Calculated properties

Q: What does rev-vdW-DF2 give for the sublimation In2(hmds)4Cl2(s) → In2(hmds)4Cl2(g) (molecular crystal, space group P-1, 2 formula units per primitive cell) (remark: this method missed its lab check on differences between like compounds; this functional's sublimation energies depend on the pseudopotentials)?
A: The energy of sublimation in the static-lattice approximation is 187.4 kJ/mol, the sublimation enthalpy at 298 K, estimated as the static lattice energy magnitude minus 2RT is 182.4 kJ/mol, the rigid-molecule static sublimation energy (in-crystal molecular geometry) is 205.5 kJ/mol and the energy change on relaxing an isolated molecule from its crystal geometry is -18.1 kJ/mol.

Task: estimate the DD-RSH-CAM result for Gd_Sc in cubic scandium oxide (Ia-3, no. 206) (on the 24d site with 6 O neighbours at a mean 2.12 Å) (remark: this charge state isn't settled).
Answer: shortest Gd–O bond length, q = +2 2.13 Å and displacement of Gd from the lattice site in charge state +2 0.05 Å

Q: What does B2GP-PLYP-D3(BJ)//ωB97X-D3(BJ) give for the gas-phase dissociative ionization e⁻ + Ti(NMe2)4 → Ti(NMe2)3 + NMe2⁺ (rearranged) + 2 e⁻ (remark: not checked against measurements)?
A: The thermochemical reaction threshold ΔE(0 K) is 9.37 eV.

Q: What does r2SCAN ΔSCF on HSE06 geometries give for a Ga atom (bonded to 4 O at 1.81 to 1.89 Å; 2.4 Å from the defect's centre; 0.4 Å into the amorphous InGa3Zn2O8 from the interface) at an O vacancy (charge +2; 0.2 Å into the amorphous InGa3Zn2O8 from the interface) in a stack of amorphous Al2O3 on amorphous InGa3Zn2O8 (remark: atoms' shifts narrowly missed their lab check; one small model of the interface; includes a wider rearrangement of the stack)?
A: The gallium 2p binding energy minus its average over the interior of the amorphous InGa3Zn2O8 lacking the defect is 0.58 eV.

Task: estimate the r2SCAN on HSE06 geometries result for S on O's site next to a vacancy of Ga in β-Ga2O3 (C2/m) (charge 0, spin 1/2, on the Ga site with 4 O at a mean 1.84 Å and the O site with 3 Ga at a mean 1.87 Å, about C1 symmetry, nucleus: Ga with 6 O at 1.92 to 2.13 Å, 3.63 Å from the atom with the most spin) (remark: a lower, rearranged state exists).
Answer: ⁶⁹Ga quadrupolar coupling constant CQ 18.1 MHz and Voronoi atomic spin population ρ 0.000 electrons

Q: What does GGA-PBEsol give for V at the Mo(001)/TiN(001) coincidence interface (one solute atom per 0.79 nm², matched at 8:9 surface cells, rotated by 45°, TiN strained by -0.7% and -0.7%) (remark: not checked against measurements; an idealized interface, with no sites tried inside the TiN)?
A: The solute binding energy at the most stable site relative to a substitutional site in bulk Mo, negative if bound is -0.19 eV.

Task: estimate the PBEsol on HSE06 geometries result for a regular C-C bond with added 2 H (charge +2; 0.1 Å into the 4H-SiC from the interface at the Si face (0001) of 4H-SiC; nearest its centre are C at 1.2 Å, H at 1.8 Å and Si at 1.8 Å) in a stack of SiO2/4H-SiC (polar faces, model 4) (remark: atoms' shifts narrowly missed their lab check; one small model of the interface; a bond of the stack has broken; the named bond stays whole, and another breaks).
Answer: defect-induced initial-state C 1s core-level shift for one atom 3.0 Å from the defect center 0.69 eV, defect-induced initial-state Si 2p core-level shift for one atom 3.1 Å from the defect center 0.77 eV, defect-induced initial-state C 1s core-level shift for one atom 3.2 Å from the defect center 0.75 eV, defect-induced initial-state O 1s core-level shift for one atom 3.6 Å from the defect center 3.64 eV, defect-induced initial-state Si 2p core-level shift for one atom 3.7 Å from the defect center 1.44 eV and defect-induced initial-state Si 2p core-level shift for one atom 4.3 Å from the defect center 0.57 eV

Task: estimate the LAK on r2SCAN geometries result for an O atom (bonded to 3 In; 2.83 Å from the defect) at an O vacancy (charge +2; the missing O was bonded to 1 In and 2 Ga; nearest metals In at 2.2 Å, Ga at 2.4 Å, Ga at 2.8 Å, In at 2.9 Å and In at 3.4 Å) in amorphous In-Ga-O with In:Ga = 1:1 (remark: such values missed their lab check; a learned potential made the glass; includes a lasting rearrangement of the glass).
Answer: C_Q(¹⁷O) 4.56 MHz

Q: What does r2SCAN on r2SCAN+rVV10 geometries give for a surface Si atom (bonded to 2 Si and Ge, and to F of the adsorbate; 2.9 Å below the adsorbate-free surface's top heavy atom) beside reacted ClF3 (split into Cl (on Si) and 3 × F (on Si)) on Si0.5Ge0.5(100) with OH and H coadsorbed at the Si and Ge sites, respectively, of every dimer, on alternate sides of the row (coverage 0.82 per nm²) (remark: one random arrangement of the alloy; other products may be lower)?
A: The Bader charge on Si in the ground state is 0.91 e and the Bader charge of Si with the core hole (hole charge included) is -0.06 e.

Q: What does ωB97M-V//r2SCAN+rVV10 give for the reaction Ag* + Cl* + HBr(g) → AgBr* + HCl(g) at a top Ag atom (originally bonded to 4 Cl) on (100) surface of AgCl (1.81 nm² cell) (remark: not checked against measurements; the whole slab distorted, so it may not be the real surface)?
A: The reaction energy of the ligand's uptake is -0.31 eV.

Task: estimate the PBEsol ΔSCF on r2SCAN+rVV10 geometries result for a surface Ru atom (bonded to 9 Ru, and to N of the adsorbate; 0.1 Å above the adsorbate-free surface's top heavy atom) beside intact adsorbed Zr(NEtMe)4 on bare Ru(0001) surface (coverage 0.63 per nm²) (remark: its lab check passed, but had no case like this).
Answer: binding energy of the Ru 3d5/2 photoemission line (zero at the Fermi level, calibrated using one measured line) 279.79 eV and ΔEB(Ru 3d5/2) relative to the substrate line -0.20 eV

Task: estimate the PBE0-D3(BJ)/SMD//B3LYP-D4 result for the aqueous oxidation of the Si-H bond of SiH(CH3)2-H (a cluster model of hydrogen-rich SiC or SiCO) by HO2⁻ (3 further explicit waters, etchant at 1 mol/L, an alternative to the lowest path found, multistep oxidation) (remark: this method missed its lab check).
Answer: activation free energy at 25 °C (largest rise from the reactants or any earlier minimum) 78.7 kJ/mol

Q: What does RPBE on r2SCAN geometries give for substitutional Ga on the Mo site in amorphous Mo2C (mean over sites) (remark: not checked against measurements; a learned potential made the glass; only 1 site gave a value; sites were chosen for an easy hop of the host's atom)?
A: The activation barrier for a jump into an adjacent vacant Mo site is 0.65 eV and the ΔEa vs Mo self-diffusion, vacancy hop (barrier difference − binding) is -0.15 eV.

Task: estimate the LAK with a full core hole on r2SCAN geometries result for an O atom (neighbours Zn at 1.94 Å (which has 4 O), Zn at 2.02 Å (4 O), In at 2.11 Å (5 O), In at 2.31 Å (5 O); 2.4 Å from the defect) at an O vacancy (charge +2; the missing O was bonded to 2 In and 2 Zn; nearest metals Zn at 2.3 Å, Zn at 2.4 Å, In at 2.4 Å, In at 2.7 Å and Zn at 2.9 Å) in amorphous In-Zn oxide (In:Zn = 1:5) (1 eV broadening, energy scale calibrated to ZnO's measured peak) (remark: such values missed their lab check; a learned potential made the glass).
Answer: leading-edge position of the O K-edge XAS at σ_abs = 0.25 Mb 531.79 eV, O K-edge XAS centroid (528–548 eV) 538.37 eV, photon energy of the 1st of 3 absorption maxima at the oxygen K edge 533.6 eV, O K-edge absorption peak energy (2nd of 3 peaks) 539.0 eV and oxygen K-edge NEXAFS peak position (3rd peak out of 3) 542.5 eV

Q: What does PBEsol on HSE06 geometries give for Li_Mg in MgO (magnesium oxide) (charge +1, spin 1, about Cs symmetry, nucleus: O with 5 Mg at 2.07 to 2.15 Å and 1 Li at 2.15 Å, 2.94 Å from the atom with the most spin) (remark: HSE06, which gave the structure, may spread the hole too far)?
A: The Fermi contact hyperfine coupling a_iso of ¹⁷O is -3.02 MHz, the anisotropic ¹⁷O hyperfine coupling constant b (A∥ = a + 2b) is -7.65 MHz, the nuclear quadrupole coupling constant of ¹⁷O is -1.61 MHz and the Voronoi atomic spin population ρ is 0.151 electrons.

Task: estimate the r²SCAN result for the F_i–La_Hf center in baddeleyite-type hafnium oxide (charge -2).
Answer: Bader charge on a single O atom at 2.0 Å from the defect centre -1.28 e, Bader charge on a single O atom at 2.1 Å from the defect centre -1.27 e, partial charge q from Bader analysis of one O atom 2.7 Å away from the defect center, the lower in signed value of 2 types there -1.35 e, Bader charge of one O atom 2.7 Å from the defect center (higher value of the 2 types at that distance) -1.29 e, Bader charge on a single Hf atom at 2.8 Å from the defect centre 2.65 e and q_Bader(O) averaged over 2 atoms 2.9 Å from the defect center -1.29 e

Task: estimate the RPBE//rev-vdW-DF2 result for Al(CH3O)I(ads) → AlI(ads) + CH3O(ads) on Al-terminated ZrAl3-type ZrAl3(110).
Answer: activation energy (Ea) relative to the adsorbed reactant state 0.77 eV

Q: What does r2SCAN ΔSCF on r2SCAN+rVV10 geometries give for a C atom (bonded to 3 H and N; one of 8 alike) of intact adsorbed Ti(NMe2)4 on Si(100)-(2×1) with two F atoms per dimer, one at each end (coverage 0.85 per nm²) (remark: its lab check passed, but had no case like this; partly dissociated, with a bond stretched by over 18%; at best metastable, as a reacted form is lower)?
A: The BE(C 1s) relative to E_vac of the surface prior to adsorption (single-line experimental calibration) is 291.79 eV.

Task: estimate the HSE result for a complex of a vanadium-on-Si substitution and an Al-on-Si substitution in 4H-silicon carbide (in its lowest form at each charge) (remark: not checked against measurements).
Answer: algebraically smallest eigenvalue of Pij, the elastic dipole tensor, in the -1 charge state with EF at the valence-band edge (positive if the crystal expands) 9.0 eV, intermediate principal value of the elastic dipole tensor (positive = expansive) for charge state -1, Fermi level at the VBM 10.2 eV and P1 in the -1 charge state for EF = Ev (elastic dipole principal values ordered P1 ≥ P2 ≥ P3, positive for dilatation of the crystal) 13.3 eV

Task: estimate the r2SCAN+rVV10//rev-vdW-DF2 result for the reaction Zr(CH3O)(MeCp)2(CH3)(g) + Si2H6(g) → ZrSi2(s) + MeCpH(g) + cyclo[C(CH2)CHCHCHCH](g) + 1/2 C2H4(g) + HCHO(g) + 4 H2(g) (MeCpH: 1-methylcyclopentadiene) (remark: this method missed its lab check, putting depositions too far uphill).
Answer: ΔE_elec of reaction 4.83 eV, Gibbs reaction energy at 200 °C, all gases at 1 bar each 0.99 eV, Gibbs reaction energy at 300 °C, all gases at 1 bar each 0.30 eV and Gibbs reaction energy at 400 °C, all gases at 1 bar each -0.39 eV

Task: estimate the rev-vdW-DF2 result for the reaction cyclo[CH(SiCl)CHCHCHCH]* → cyclo[CH(Si)CHCHCHCH]* + Cl* on Sc/Si-terminated ScSi(010) (axes c < a < b) (remark: this method missed its lab check).
Answer: activation energy (Ea) relative to the adsorbed reactant state 0.02 eV

Task: estimate the rev-vdW-DF2 result for the dissociation of adsorbed PFO into adsorbed PF and O on Pt(111) (remark: not checked against measurements).
Answer: ΔE of reaction with adsorbates at infinite separation 0.69 eV

Task: estimate the harmonic transition-state theory on r2SCAN+rVV10//rev-vdW-DF2 result for SiH3N(CH3)2* → SiH2N(CH3)2* + H* on Cl-precovered, Si-terminated tetragonal WSi2(112) (8.0 Cl/nm²) (1.24 nm² cell) (remark: the same calculation in rev-vdW-DF2 missed its lab check on clean surfaces' barriers; the surface itself rearranges; the layer has a lower arrangement that the search missed; may include a further rebuilding of the surface; may be too fast, as any rise to the separated fragments isn't counted).
Answer: base-10 logarithm of the forward reaction rate constant in s⁻¹ at 200 °C -5.1, base-10 logarithm of the forward reaction rate constant in s⁻¹ at 300 °C -2.3 and base-10 logarithm of the forward reaction rate constant in s⁻¹ at 400 °C -0.2

Q: What does r2SCAN+rVV10 with PBEsol's Born charges and ε∞ give for a periodic (001) heterostructure of alternating BaTiO3 and BaZrO3 perovskite layers (2 and 2 cation planes in turn, stress-free, space group Pnc2, pseudocubic axes a ≤ b, single domain at 0 K and fixed strain) (remark: this method missed its lab check; the cell is polar, so this may be a frozen ferroelectric's response)?
A: The average total (electronic + ionic) dielectric constant is 39.0, the zero-frequency relative permittivity along the layer normal is 55.1, the static κ along the a axis is 30.9, the static permittivity εb is 30.9 and the total (ionic + electronic) dielectric constant in the c direction is 55.1.